DFT-r2SCAN predicts that an O atom (bonded to 1 In and 3 Zn; 3.35 Å from the defect) at an O vacancy (charge +2; the missing O was bonded to 2 In and 1 Ga; nearest metals In at 2.2 Å, Ga at 2.5 Å, Zn at 3.2 Å, Zn at 3.3 Å and In at 3.3 Å) in a-InGaZnO (In:Ga:Zn = 5:1:6) (remark: such values missed their lab check; a learned potential made the glass; includes a lasting rearrangement of the glass) has a ¹⁷O quadrupolar coupling constant C_Q of 3.60 MHz and a quadrupole asymmetry parameter η of 0.61. HSE06 on r2SCAN geometries predicts that an O atom (bonded to 1 Ga and 2 Zn; 3.78 Å from the defect) at an O vacancy (charge +2; the missing O was bonded to 1 Ga and 3 Zn; nearest metals Ga at 2.5 Å, Zn at 2.6 Å, Zn at 2.7 Å, Zn at 2.8 Å and Ga at 3.6 Å) in amorphous Ga-Zn oxide (Ga:Zn = 1:1) (remark: such values missed their lab check; a learned potential made the glass; includes a lasting rearrangement of the glass) has a ¹⁷O quadrupolar coupling constant C_Q of 5.26 MHz. DFT-r2SCAN predicts that an O atom (bonded to 2 In and 1 Ga; to 2 In, 1 Ga and 1 Zn without the defect; 3.33 Å from the defect) at an O vacancy holding one H (charge -1; as H on metal; the missing O was bonded to 1 In, 1 Ga and 2 Zn; nearest metals Zn at 1.9 Å, Zn at 1.9 Å, In at 2.5 Å, Ga at 2.9 Å and In at 3.4 Å) in amorphous In-Ga-Zn oxide (In:Ga:Zn = 1:1:2) (remark: such values missed their lab check; a learned potential made the glass; it may ionize in a larger cell; metals trap two of the electrons, and in HSE06 such forms are almost never as stable as charge +1; includes a lasting rearrangement of the glass) has a ¹⁷O quadrupolar coupling constant C_Q of 4.49 MHz and a quadrupole asymmetry parameter η of 0.85. DFT-r2SCAN gives an O atom (bonded to 2 In and 2 Zn; 2.51 Å from the defect) at interstitial H (charge -1; as H on metal; nearest metals Zn at 1.6 Å, In at 2.0 Å, Zn at 2.8 Å, Zn at 3.5 Å and Zn at 3.6 Å) in amorphous In-Ga-Zn oxide (In:Ga:Zn = 2:1:2) (remark: such values missed their lab check; a learned potential made the glass; usually not the lowest form at this charge; the sign means little, as η is near 1) a ¹⁷O quadrupolar coupling constant C_Q of -1.93 MHz and a quadrupole asymmetry parameter η of 0.96. DFT-r2SCAN predicts that an O atom (bonded to 1 In, 1 Ga and 2 Zn; 3.46 Å from the defect) at an O vacancy holding one H (charge -1; as H on metal; the missing O was bonded to 2 In, 1 Ga and 1 Zn; nearest metals In at 1.6 Å, In at 2.0 Å, Zn at 2.2 Å, Ga at 3.3 Å and Ga at 3.4 Å) in a-InGaZnO$_{4}$ (remark: such values missed their lab check; a learned potential made the glass; metals trap two of the electrons, and in HSE06 such forms are almost never as stable as charge +1) has a ¹⁷O quadrupolar coupling constant C_Q of -3.91 MHz and a quadrupole asymmetry parameter η of 0.71. DFT-r2SCAN predicts that an O atom (bonded to 2 In and 1 Ga; 3.56 Å from the defect) at interstitial H (charge -1; as a hydroxyl; nearest metals In at 2.6 Å, In at 2.7 Å, Ga at 2.8 Å, In at 2.8 Å and In at 3.0 Å) in amorphous indium-gallium oxide (1:1 In:Ga) (remark: such values missed their lab check; a learned potential made the glass; the structure isn't a minimum in HSE06; metals trap two of the electrons, and in HSE06 such forms are almost never as stable as charge +1; includes a lasting rearrangement of the glass) has a ¹⁷O quadrupolar coupling constant C_Q of 4.81 MHz and a quadrupole asymmetry parameter η of 0.69. DFT-r2SCAN predicts that an O atom (bonded to 3 In and 1 Ga; 3.52 Å from the defect) at interstitial H (charge -1; as H on metal; nearest metals In at 1.8 Å, In at 2.1 Å, In at 2.8 Å, In at 2.8 Å and In at 2.8 Å) in a-InGaZnO (In:Ga:Zn = 10:1:1) (remark: such values missed their lab check; a learned potential made the glass; usually not the lowest form at this charge) has a ¹⁷O quadrupolar coupling constant C_Q of -2.86 MHz and a quadrupole asymmetry parameter η of 0.72. DFT-r2SCAN predicts that an O atom (bonded to 2 In and 1 Ga; to 3 In and 1 Ga without the defect; 3.07 Å from the defect) at an O vacancy holding one H (charge -1; as H on metal; the missing O was bonded to 2 In and 1 Ga; nearest metals In at 2.0 Å, In at 2.0 Å, In at 3.4 Å, In at 3.4 Å and In at 3.5 Å) in amorphous indium-gallium oxide (3:1 In:Ga) (remark: such values missed their lab check; a learned potential made the glass; metals trap two of the electrons, and in HSE06 such forms are almost never as stable as charge +1) has a ¹⁷O quadrupolar coupling constant C_Q of 4.12 MHz and a quadrupole asymmetry parameter η of 0.47. LAK on r2SCAN geometries predicts that an O atom (bonded to 1 Ga and 3 Zn; 3.27 Å from the defect) at an O vacancy holding one H (charge +1; as H on metal; the missing O was bonded to 4 Zn; nearest metals Zn at 1.8 Å, Zn at 2.0 Å, Zn at 2.5 Å, Zn at 3.0 Å and Ga at 3.0 Å) in amorphous Ga-Zn oxide (Ga:Zn = 1:2) (remark: such values missed their lab check; a learned potential made the glass) has a ¹⁷O quadrupolar coupling constant C_Q of 2.82 MHz. DFT-r2SCAN predicts that an O atom (bonded to 1 Ga and 3 Zn; 3.54 Å from the defect) at an O vacancy holding one H (charge -1; as H on metal; the missing O was bonded to 1 Ga and 2 Zn; nearest metals Zn at 1.8 Å, Zn at 2.1 Å, Zn at 2.7 Å, Zn at 2.7 Å and Ga at 2.9 Å) in amorphous gallium-zinc oxide (1:5 Ga:Zn) (remark: such values missed their lab check; a learned potential made the glass; metals trap two of the electrons, and in HSE06 such forms are almost never as stable as charge +1) has a ¹⁷O quadrupolar coupling constant C_Q of -3.10 MHz and a quadrupole asymmetry parameter η of 0.36. LAK on r2SCAN geometries gives an O atom (bonded to 3 In and 1 Zn; 3.20 Å from the defect) at interstitial H (charge -1; as a hydroxyl; nearest metals Zn at 2.6 Å, In at 2.6 Å, Zn at 3.0 Å, In at 3.0 Å and In at 3.2 Å) in a-InGaZnO (In:Ga:Zn = 5:1:3) (remark: such values missed their lab check; a learned potential made the glass; it may ionize in a larger cell; metals trap two of the electrons, and in HSE06 such forms are almost never as stable as charge +1; includes a lasting rearrangement of the glass) a ¹⁷O quadrupolar coupling constant C_Q of -2.15 MHz. LAK on r2SCAN geometries predicts that an O atom (bonded to 1 In, 1 Ga and 2 Zn; 3.67 Å from the defect) at interstitial H (charge -1; as a hydroxyl; nearest metals Ga at 2.3 Å, Zn at 2.6 Å, Ga at 2.7 Å, Zn at 2.9 Å and Zn at 3.3 Å) in a-InGaZnO (In:Ga:Zn = 1:3:2) (remark: such values missed their lab check; a learned potential made the glass; metals trap two of the electrons, and in HSE06 such forms are almost never as stable as charge +1) has a ¹⁷O quadrupolar coupling constant C_Q of -2.59 MHz.